HSE06+D3 predicts that hexagonal close-packed Ar (remark: doubtful) has a harmonic average of the effective mass of holes over crystal directions of 3.725 m0. HLE17 predicts that CdS5SeZn5 (P3m1) has a harmonic average of the effective mass of holes over crystal directions of 0.572 m0.